formula, symmetry, case, functional, remark, density of states within about 0.2 eV of the Fermi energy [states/eV per atom]
tetragonal ZnSiSb2, P4/mmm, -, r2SCAN meta-GGA, doubtful, 0.428
rhombohedral Hg2NI, R3m, at 2 GPa, GGA-PBEsol, -, 0.088